First-principles data

At the TASK level, an O vacancy near the interface of Al2O3 on cation-terminated In0.5Ga0.5As(001) (0.8 Å into the amorphous Al2O3 from interface 2, the lower cation-terminated (001) face of In0.5Ga0.5As against Al2O3, at a site bonded to 1 Al + 1 Ga + 1 In) (remark: one site in one model; shallow levels aren't counted; includes a wider rearrangement of the stack) shows a stable charge with the Fermi level at the VBM of In0.5Ga0.5As of 0.00 e and a stable charge with the Fermi level at the CBM of In0.5Ga0.5As of -1 e.